First-principles data

Zr10Sn7 [P-31m] by GGA-PBE => DOS within ~0.4 eV of E_F 0.656 states/eV per atom
orthorhombic Nb2 O8 Ta1 W1 [Cmm2, no. 35] by MS2 => DOS within ~0.4 eV of E_F 0.387 states/eV per atom
HfZrMo2N4 [Pmm2], Pmm2 order with 62% unlike pairs by revPBE => DOS within ~0.4 eV of E_F 0.329 states/eV per atom
orthorhombic Nb1 S8 W3 [Pmm2, no. 25], at p = 8 GPa by PBE+D3(BJ) => DOS within ~0.4 eV of E_F 0.224 states/eV per atom
AuAg9In2 [P4/mmm], -2.4% biaxial strain in the (100) plane by GGA-PBEsol (remark: doubtful) => DOS within ~0.4 eV of E_F 0.270 states/eV per atom, E_strain 8.738 meV per atom
NbMo3N4 [P-6m2], P-6m2 order with 12% unlike pairs by GGA-PBE => DOS within ~0.4 eV of E_F 0.457 states/eV per atom
orthorhombic Co5 Ge1 Pd1 Si5 [Pmm2, no. 25] by GGA-PBEsol => DOS within ~0.4 eV of E_F 0.615 states/eV per atom, DOS spin polarization near E_F -15.88 %, largest on-site spin moment 0.491 Bohr magnetons
monoclinic N8 Ti7 Zr1 [C2/m, no. 12], +1% (001) biaxial strain by rSCAN => DOS within ~0.4 eV of E_F 0.394 states/eV per atom
tetragonal Ba2 Ca2 Hg1 O8 Pd3 [P4/mmm, no. 123] by DFT-LDA (remark: doubtful) => DOS within ~0.4 eV of E_F 0.247 states/eV per atom
trigonal N6 Nb4 V1 Zr1 [P3m1, no. 156] by DFT-LDA => DOS within ~0.4 eV of E_F 0.534 states/eV per atom
trigonal Ge2 In1 Sb1 Te5 [P3m1, no. 156], P3m1-ordered, unlike-pair fraction 30% by r²SCAN+rVV10 => DOS within ~0.4 eV of E_F 0.238 states/eV per atom, ΔE relative to the P3m1 ordered structure (20% unlike pairs) 2.183 meV per atom
tetragonal Co1 Ni3 Si8 [P4/mmm, no. 123] by GGA-PBE => DOS within ~0.4 eV of E_F 0.219 states/eV per atom
tetragonal Mo1 O4 W1 [P-421m, no. 113] by rVV10+U => DOS within ~0.4 eV of E_F 0.139 states/eV per atom
orthorhombic Au4 Bi1 In7 [Amm2, no. 38], +2.4% (100) biaxial strain by RPBE => DOS within ~0.4 eV of E_F 0.383 states/eV per atom, direction-averaged in-plane stress σ_ip (positive for tension) 1.325 GPa
CuAl2O2S2 [Imma], +1.5% uniaxial strain along [010] by GGA-PBEsol => DOS within ~0.4 eV of E_F 0.259 states/eV per atom, E_strain 0.881 meV per atom, uniaxial tensile stress (negative in compression) 1.631 GPa
tetragonal Ca3 O7 Sb1 V1 [I4mm, no. 107] by DFT-LDA => DOS within ~0.4 eV of E_F 0.250 states/eV per atom, DOS spin polarization near E_F 73.34 %, largest on-site spin moment 1.544 Bohr magnetons